Computed values

formula; system; functional; remark; result
GaN (wurtzite), Cr content 8.33% of cation sites; zero stress, one Ga₄₄Cr₄N₄₈ special quasirandom structure (SQS); r2SCAN+rVV10; "not checked against measurements; the gap is narrow, which makes responses unsure"; "static permittivity perpendicular to c (at fixed strain) 10.61; static permittivity along c (at fixed strain) 12.21"
cleavage of iodine from surface-bound SiBrI₃, with SiBrI₂ and I both staying adsorbed, on Mo₅Si₃(110) terminated by silicon; -; RPBE//rev-vdW-DF2; the barrier may be too low, as DFT didn't follow the whole path; "activation barrier from the adsorbed reactant 0.35 eV; energy of the transition state relative to the gas-phase reactant -0.33 eV"
gaseous SiCl3(iPr-amd); name: trichloro(N,N'-diisopropylacetamidinato)silane; r2SCAN-D4//ωB97X-D3(BJ); not checked against measurements; "vertical ionization energy 8.29 eV; adiabatic ionization energy 7.94 eV; adiabatic electron affinity 0.50 eV; anion vertical detachment energy 1.78 eV"
thermal ALD of CuAl2 on Al/Cu-terminated θ-CuAl2(101) from Cu(hfac)2, then Al(CH3)2Cl, then H2; doses: 10 Pa for 2 s then 100 Pa for 10 s then 100 Pa for 10 s, with 5 s purges, hfac: hexafluoroacetylacetonate; a mean-field microkinetic model on rev-vdW-DF2 (worse than guessing on published processes); "this model missed its lab check; the precursor already loosens a ligand as it lands; the model has no sink for the precursor's carbon, so any that stays limits growth; some by-products' volatility is assumed; saturation is unsure, as dense layers rebuild the surface; no growth of CuAl2, with solid AlF3 favoured; that may be false, as this functional puts deposition too far uphill"; "net Al growth per cycle (100 °C) 0.00 atoms/nm²; net Cu growth per cycle (100 °C) 0.00 atoms/nm²"